DFT results

Crystal  Case  Method  Remark  Result
the reaction SiH3CH3* → SiH2CH3* + H* on Si-terminated tetragonal WSi2(112) precovered with 4.8 CH3 per nm²  1.24 nm² cell  optB88-vdW//rev-vdW-DF2  not checked against measurements; the surface itself rearranges  reaction energy relative to isolated adsorbed species, without coadsorbate interactions -0.22 eV
cyclo[C(CF3)CHC(CF3)OSiHO]* → cyclo[C(CF3)CHC(CF3)OSiO]* + H* on Ir(111)  -  rev-vdW-DF2  not checked against measurements  reaction energy relative to isolated adsorbed species, without coadsorbate interactions 0.21 eV
reaction Rh(EtCp)(cod)* + O* → Rh(cod)* + cyclo[C(CH2CH3)CH(O)CHCHCH]* on Rh(100)  cod: 1,5-cyclooctadiene  r2SCAN+rVV10//rev-vdW-DF2  this method puts whole depositions too far uphill; an adsorbed state has a lower form, perhaps behind a barrier  reaction energy relative to isolated adsorbed species, without coadsorbate interactions -1.95 eV
reaction Zr(C2H4)Cp2Cl* → ZrCp2Cl* + C2H4* on Al-terminated D023-ZrAl3(110)  -  optB88-vdW//rev-vdW-DF2  this method puts whole depositions too far uphill  reaction energy relative to isolated adsorbed species, without coadsorbate interactions -0.50 eV
SiHCl2–H bond-breaking step SiH2Cl2* → SiHCl2* + H* on Si-terminated TaSi2(10-12) with 7.9 CH3 nm⁻² preadsorbed  1.53 nm² of surface per periodic cell  rev-vdW-DF2  not checked against measurements; the surface itself rearranges; an adsorbed state may be short-lived; it may split as it lands; the layer rearranges into a higher form than its reference, and a lower one may exist; the layer has a lower arrangement that the search missed  reaction energy relative to isolated adsorbed species, without coadsorbate interactions -0.51 eV
reaction Al(EtCp)Cl2* → AlCl2* + (EtCp)* on Al-terminated NiAl(100)  -  r2SCAN+rVV10//rev-vdW-DF2  this method puts whole depositions too far uphill; an adsorbate's ring lies on the surface, and has nearly left its metal  reaction energy relative to isolated adsorbed species, without coadsorbate interactions -0.30 eV
hydroxylated β-Ga2O3(010), with 5.8 terminal OH and 5.8 bridging OH per nm²  reaction O-H* + O-Ga(OH)2* → (O)2Ga(OH)* + H2O (condensation; following O-H* + GaMe3 → O-GaMe2* + CH4 and then O-GaMe2* + H2O → O-GaMe(OH)* + CH4 and then O-GaMe(OH)* + H2O → O-Ga(OH)2* + CH4; the grafted Ga is bonded to one O and one OH of the surface), 1.37 nm² cell  RPBE//r2SCAN+rVV10  not checked against measurements  reaction energy to the separated products at the best site found 0.51 eV
otherwise H-covered Si(001)-2×1 with rebonded SB steps  reaction SiCl3* + H* → SiCl2* + HCl(g) (elimination from an adsorbed fragment; the group's Cl leaves with the other site's H, and its Si atom bonds to that site) at two neighbouring rebonded atoms at a step's foot (Si-SiCl3 and Si-H), 4.73 nm² cell  r2SCAN+rVV10  not checked against measurements  reaction energy including product desorption 2.07 eV
a-SiOCN containing 11 at.% H (Si40O40N18C10H14 cell)  reaction Si-C + CH3OH → Si-OCH3 + H-C of one molecule with one Si-C bond, at a representative 1.86 Å Si–C bond, attacked Si coordinated by 2 O, 1 N and 1 C, leaving C by 2 H and 2 Si at 109°, 110° and 112° to the bond  rev-vdW-DF2 on r2SCAN+rVV10 geometries  the same calculation in r2SCAN+rVV10 missed its lab check on reaction energies; the glass is a bond-switching model; other bonds change too  energy change on reaction, starting from the free gas and the gas-free glass (negative when favoured) 1.46 eV
hydroxylated hexagonal La2O3(0001) at a coverage of 10.0 OH per nm²  reaction OH* + NH3 → NH2* + H2O (surface group's replacement), cell cross-section 1.20 nm² parallel to the surface  rev-vdW-DF2//r2SCAN+rVV10  not checked against measurements; the product isn't quite the equation's  reaction energy from separated reactants to separated products 1.54 eV; reaction energy from separated reactants to adsorbed products, before desorption 0.77 eV; E_des (product) 0.77 eV
amorphous TeO2  reaction Te-O + NH3 → Te-NH2 + H-O of one molecule with one Te-O bond, at one 1.95 Å bond picked for a low transition state, with the attacked Te bonded to 4 O, and the leaving O to 2 Te at an angle of 134° to the bond  r2SCAN on r2SCAN+rVV10 geometries  the same calculation in r2SCAN+rVV10 missed its lab check on reaction energies; a learned potential made the glass; other bonds change too  energy change on reaction, starting from the free gas and the gas-free glass (negative when favoured) 0.42 eV
SiH3Br(ads) → SiH3(ads) + Br(ads) on C54-TiSi2(131) (Si/Ti termination, a < b < c)  -  RPBE//rev-vdW-DF2  not checked against measurements  reaction energy relative to isolated adsorbed species, without coadsorbate interactions -1.18 eV
amorphous GeSe  reaction Ge-Ge + NH3 → Ge-NH2 + H-Ge of one molecule with one Ge-Ge bond, at one 2.47 Å bond picked as typical, with the attacked Ge bonded to 2 Se and 2 Ge, and the leaving Ge to 2 Se and 2 Ge at angles of 91°, 102° and 151° to the bond  rev-vdW-DF2 on r2SCAN+rVV10 geometries  the same calculation in r2SCAN+rVV10 missed its lab check on reaction energies; a learned potential made the glass  energy change on reaction, starting from the free gas and the gas-free glass (negative when favoured) 1.79 eV
elementary step HfI4(ads) + SiH3(ads) → HfI3(ads) + SiH3I(ads) on Si-terminated HfSi(210) (b < c < a axis setting)  -  RPBE//rev-vdW-DF2  this method puts whole depositions too far uphill  reaction energy relative to isolated adsorbed species, without coadsorbate interactions 0.14 eV
the reaction MoO2* → MoO* + O* on Si-terminated Mo5Si3(110)  -  RPBE//rev-vdW-DF2  this method puts whole depositions too far uphill  reaction energy relative to isolated adsorbed species, without coadsorbate interactions -0.27 eV
Ge(110), with one F on each top Ge atom  etch step (*Ge)GeF3 + Cl2(g) → *GeCl + GeClF3(g) (Cl2 breaking the last Ge-Ge back bond; once the site has reacted with 2 F2), 1.36 nm² cell  r2SCAN+rVV10  not checked against measurements  reaction energy from the separated reactants to the separated products -2.68 eV
the reaction SiHCl3* → SiHCl2* + Cl* on Si-terminated IrSi(011) (axes b < a < c) precovered with 19.1 Ir per nm²  1.57 nm² cell  optB88-vdW//rev-vdW-DF2  not checked against measurements; the surface itself rearranges; it may split as it lands; an adsorbed state may be short-lived  reaction energy relative to isolated adsorbed species, without coadsorbate interactions -1.62 eV
the reaction C2H4* → 2 CH2* on Al-terminated Ni2Al3(10-11)  -  RPBE//rev-vdW-DF2  not checked against measurements  reaction energy relative to isolated adsorbed species, without coadsorbate interactions -0.29 eV
reaction AlH(CH3)2* → AlH(CH3)* + CH3* on Al-terminated RuAl(100) precovered with 1.9 dmbd per nm²  1.61 nm² cell, dmbd: 2,3-dimethylbutadiene  rev-vdW-DF2  this method puts whole depositions too far uphill; the program warned about an electronic state  reaction energy relative to isolated adsorbed species, without coadsorbate interactions 0.02 eV